Simulation summary

compound; symmetry; functional; volume [Å³/atom]
YInSn2Cl8; P-1; r2SCAN+rVV10; 29.6
SrIr2Zn9; I41/amd, no. 141; r²SCAN; 16.1
YHI2; R3m; r2SCAN+rVV10; 26.5
Zr2TiV; Fm-3m, no. 225; r²SCAN; 20.1